DFT results

With r2SCAN+U, we obtain for triclinic SrZnCr(PO4)2 (P-1, #2) an elastic modulus c24 of -18.5 GPa, an elastic modulus c25 of 12.2 GPa, an elastic modulus c26 of 11.8 GPa, an elastic modulus c34 of -3.7 GPa, an elastic modulus c35 of 13.3 GPa and an elastic modulus c36 of 5.4 GPa.